compound	symmetry	case	method	remark	heat of formation [eV per atom]
Ta2Te3	C2/m	two-dimensional (2D) nanosheet, layer number N = 1	SevenNet-0 (machine-learned potential)	doubtful: it includes the strain energy of another functional's geometry	-0.40
PtN2	Pa-3	-	revTPSS	doubtful: it includes the strain energy of another functional's geometry	0.51
ThPt2B2C	I4/mmm	-	SOGGA	doubtful: it includes the strain energy of another functional's geometry	-0.67
Y6Rh2Al5InGe4	Amm2	-	GAM	doubtful: it includes the strain energy of another functional's geometry	-0.59
LuTeH	P-6m2	-	GGA-PBEsol	-	-1.11
Mo2Ru3Co2	P3m1	-	BLYP	doubtful: it includes the strain energy of another functional's geometry	0.19
Hf2MoPd	P4/mmm	-	PET-OMat-S (machine-learned potential)	-	-0.45
LuAlH5F	I4mm	-	HSE	-	-0.80
NbMoSn4	I4/mcm	-	r²SCAN	-	0.03
TiGeTe6	C2/m	-	MS1	doubtful: it includes the strain energy of another functional's geometry	-0.32
La2CoNiO5	P-1	-	r²SCAN	-	-2.53
TaNbP2	C2	-	HSE	-	-1.15